Calculations on Ge on the Si site (GeSi) in Hf2Cr3Si [P6_3/mmc] (x_Ge = 16.7%) with r²SCAN+SOC yield a density of electronic states g(E) within roughly 0.4 eV on either side of the Fermi level of 0.876 states/eV per atom.

Calculations on a neutral Ti vacancy in Ti2NbTa2C5 [R-3m] (40-atom cell, from the pure elements) with DFT-r2SCAN yield a defect formation enthalpy ΔHf of 7.43 eV.

Calculations on the BaSrSi(110) surface [F-43m] (d_slab = 8.2 Å) with MS-B86bl yield an E_vac − E_VBM of 2.47 eV.

With DFT-r2SCAN, we obtain for the Hf3CoGe2(100) surface [Pnma] (d_slab = 10.5 Å) a workfunction of 4.17 eV.

Calculations on the BaLa3(110) surface [P4/mmm] (d_slab = 7.9 Å) with DFT-r2SCAN yield a density of electronic states g(E) within roughly 0.2 eV on either side of the Fermi level of 1.661 states/eV per atom.

With r²SCAN+SOC, we obtain for In on the Sb site (In_Sb) in A15 V3Sb (1 in every 8 substituted) (remark: doubtful: it includes the strain energy of another functional's geometry) a ΔE_sub of 1.45 eV.

With optB88-vdW, we obtain for TiIr2 [Cmmm] (remark: doubtful: it includes the strain energy of another functional's geometry) an enthalpy of formation of -0.82 eV per atom.

Calculations on the C49 TiSi2(110) surface [Cmcm] (d_slab = 13.6 Å) with DFT-HSE06 (remark: doubtful: it includes the strain energy of another functional's geometry) yield a specific surface energy of 2.04 J m-2.

With PET-OMat-S (machine-learned potential), we obtain for the Co3Ga(100) surface [I4/mmm] (d_slab = 5.4 Å) a specific surface energy of 2.03 J m-2.

Calculations on the (110) surface of Zr4AuAg [P4/mmm] (6.9 Å film) with DFT-HSE06 yield a workfunction of 3.74 eV.

With DFT-r2SCAN, we obtain for the Ru3GaAl2(010) surface [Cmmm] (d_slab = 12.6 Å) a specific surface energy of 2.52 J m-2.

Calculations on Pt7Sn3 [C2/m] with DFT-PBEsol yield an average volume per atom of 16.6 Å³ per atom.

With optB86b-vdW, we obtain for the SrSnS2(010) surface [P2_1/m] (d_slab = 10.4 Å) an E_vac − E_VBM of 3.97 eV.

Calculations on Ni2AgCuIn2 [P3m1] with MACE-MPA-0 (machine-learned potential) yield an elastic modulus C44 of 22.05 GPa, a Poisson's ratio (Voigt–Reuss–Hill average) of 0.421, an isotropic aggregate VP of 3.844 km/s, an isotropic aggregate VS of 1.422 km/s and a Debye temperature ΘD from the average sound velocity of 192.3 K.

With HSE06+D3(BJ), we obtain for a freestanding sheet of Hf3PtS8 [P2/m] (2L) a theoretical lowest direct band-gap energy E_dir of 2.094 eV and a hole effective mass (harmonic mean over directions) of 0.391 m₀.

With r²SCAN+D3(BJ), we obtain for a neutral Pt vacancy (VPt) (next to 6 Se) in Nb2Pt3S8Se2 [P-3m1] (45-atom simulation cell, with respect to the elemental phases) a defect formation enthalpy ΔHf of 3.03 eV.

With r²SCAN+D3(BJ), we obtain for Ti3Sn6S6P2Se10 [Cm] (intermediate pair) a density of electronic states g(E) within roughly 0.4 eV on either side of the Fermi level of 0.372 states/eV per atom.

Calculations on Sn2PtS6 [C2/m] with rVV10 yield a hole effective mass (harmonic mean over directions) of 0.472 m₀, a modulus of rigidity (Hill average) of 24.45 GPa, an E_VRH of 61.15 GPa and a Poisson's ratio (Voigt–Reuss–Hill average) of 0.251.

Calculations on the (100) surface of Ba2HfSe4 [I4/mmm] (12.8 Å film) with DFT-PBEsol yield a specific surface energy of 0.42 J m-2.

With DFT-HSE06, we obtain for a neutral Te vacancy (VTe) (next to 3 Mo) in WMo3S6Te2 [Pm] (24 atoms per supercell) a theoretical largest gap near EF of 0.506 eV and a theoretical E_LUMO − E_HOMO of 0.506 eV.

Calculations on a neutral O interstitial in NaLuPd6O8 [Pm-3] (32-atom cell) with DFT-r2SCAN yield a maximum host-atom displacement of 0.775 Å.

With vdW-DF, we obtain for the (010) surface of monoclinic FeAsO4 [P21/c] (12.2 Å film) (remark: not the ground state) a CBM depth below vacuum of 6.19 eV.

Calculations on the V8Ir(100) surface [I4/mmm] (d_slab = 4.4 Å) with DFT-HSE06 yield a theoretical bandgap energy of 0.00 eV.

Calculations on Be2Cd5GaSe8 [P1] (close dopant pair) with DFT-r2SCAN (remark: doubtful) yield a pair binding energy (negative = bound) of -0.806 eV.

With DFT-HSE06, we obtain for the BaSn2Te3(010) surface [P-1] (d_slab = 7.0 Å) a theoretical lowest direct band-gap energy E_dir of 0.832 eV.

Calculations on the (100) surface of SrMgZnGa2 [I-4m2] (6.5 Å film) with DFT-r2SCAN yield an average nearest-neighbor distance of 2.731 Å, a z_max − z_min of the slab's atomic positions of 4.576 Å and a smallest interatomic separation of 2.536 Å.

With DFT-PBEsol, we obtain for Sb substituting for As (site 2 of 2) in In8N3As5 [I-4m2] (1 in 10) a ΔE_sub of 0.82 eV.

Calculations on a neutral La vacancy (VLa) in double perovskite La2NiPtO6 (40 atoms per supercell) with PBEsol+DMFT yield a max. long-lived d moment (PM state) of 1.683 Bohr magnetons and a largest instantaneous d-shell moment m_inst of 1.799 Bohr magnetons.

With DFT-r2SCAN, we obtain for Mg substituting for Ca in CaNiCu4 [P-6m2] (25% Mg) a density of electronic states g(E) within roughly 0.4 eV on either side of the Fermi level of 0.369 states/eV per atom.

With PBEsol+D3, we obtain for RbAlSe2 [C2/c] an enthalpy of formation of -1.24 eV per atom.

Calculations on a thin (11-20)-oriented layer of RbBS2 (≈8 Å thick, Rb → K substitution at the outermost Rb sites) with DFT-PBEsol yield a CBM depth below vacuum of 1.44 eV.

Calculations on neutral Au on the Mg site (AuMg) in MgAu3Cu [C2/c] (30 atoms per supercell) with rev-vdW-DF2 yield a density of electronic states g(E) within roughly 0.4 eV on either side of the Fermi level of 0.293 states/eV per atom.